Calculations on an In atom (neighbours O at 2.13, 2.14 and 2.32 Å; nearest metal Zn at 2.88 Å; 2.36 Å from the defect) with the most spin in its sphere at an O vacancy holding one H (charge 0; as H on metal; the missing O was bonded to 3 In and 1 Zn; nearest metals Zn at 1.8 Å, In at 2.2 Å, In at 2.4 Å, In at 2.4 Å and Ga at 3.7 Å) in amorphous InGaZnO4 with r2SCAN (remark: a learned potential made the glass; it may ionize in a larger cell; this form is never the stable one in HSE06) yield a Ns↑ − Ns↓ in the atom's PAW sphere of 0.192 electrons, a np↑ − np↓ within the atomic PAW sphere of 0.055 electrons and a d-projected spin population within the atomic PAW sphere of -0.002 electrons.